Calculations on orthorhombic Ni2Co5Fe7 (Cmmm) with PBE yield a formation enthalpy of -0.02 eV atom⁻¹. Calculations on monoclinic In4Se3S (Pm) with r2SCAN+D3(BJ) (remark: doubtful: it includes the strain energy of another functional's geometry) yield a formation enthalpy of -0.69 eV atom⁻¹. With PBE+D3, we obtain for monoclinic In9Pb (C2) (remark: doubtful: it includes the strain energy of another functional's geometry) a formation enthalpy of 0.01 eV atom⁻¹. Calculations on tetragonal Co3Mn9O16 (P-4m2) with PBE+U yield a formation enthalpy of -1.88 eV atom⁻¹.